Relaxed structures from a DFT study of the gas-phase protolysis Cu(P(CH3)3)(acac) + HCl → Cu(P(CH3)3)Cl + Hacac; Hacac: acetylacetone (enol), acac: acetylacetonate

They can include metastable forms and fragments. Learned potentials proposed many of the starting structures.

The products' complex (8 C, 1 Cl, 1 Cu, 17 H, 2 O and 1 P atoms, singlet), relaxed in ωB97X-D3(BJ):
30
pbc="F F F"
Cu 0.367 -0.369 1.535
C -2.981 -1.767 0.831
H -3.857 -1.109 0.776
H -3.298 -2.816 0.717
H -2.484 -1.687 1.812
C -2.002 -1.427 -0.259
O -2.288 -0.587 -1.135
C -0.709 -2.09 -0.248
H -0.483 -2.819 0.529
C 0.234 -1.786 -1.195
C 1.608 -2.376 -1.222
H 1.767 -2.905 -2.174
H 2.353 -1.567 -1.164
H 1.758 -3.066 -0.382
O -0.006 -0.906 -2.163
C -0.773 2.347 -0.175
H -1.222 1.699 -0.94
H -1.517 2.49 0.621
H -0.517 3.324 -0.615
P 0.699 1.545 0.526
C 1.342 2.8 1.676
H 1.486 3.768 1.172
H 0.635 2.925 2.51
H 2.3 2.458 2.093
C 1.902 1.592 -0.838
H 2.034 2.62 -1.208
H 1.548 0.951 -1.658
H 2.871 1.211 -0.484
Cl 0.188 -1.846 3.078
H -0.959 -0.608 -2.016

The reactants' complex (8 C, 1 Cl, 1 Cu, 17 H, 2 O and 1 P atoms, singlet), relaxed in ωB97X-D3(BJ):
30
pbc="F F F"
Cu -0.15 0.293 -0.71
C -4.117 1.695 0.036
H -3.952 2.696 -0.388
H -4.636 1.098 -0.73
H -4.754 1.77 0.928
C -2.776 1.054 0.32
O -1.968 1.03 -0.641
C -2.547 0.53 1.63
H -3.355 0.635 2.354
C -1.392 -0.1 2.065
C -1.265 -0.614 3.473
H -0.398 -0.139 3.958
H -1.056 -1.695 3.45
H -2.172 -0.422 4.059
O -0.365 -0.283 1.292
C 3.182 0.539 -0.76
H 3.1 1.635 -0.779
H 3.164 0.195 0.285
H 4.129 0.235 -1.232
P 1.763 -0.2 -1.62
C 2.028 0.267 -3.36
H 1.919 1.356 -3.47
H 1.268 -0.218 -3.991
H 3.03 -0.033 -3.704
C 2.14 -1.976 -1.592
H 2.126 -2.311 -0.544
H 1.375 -2.528 -2.157
H 3.131 -2.174 -2.029
Cl 1.937 -1.508 2.13
H 0.606 -0.828 1.728
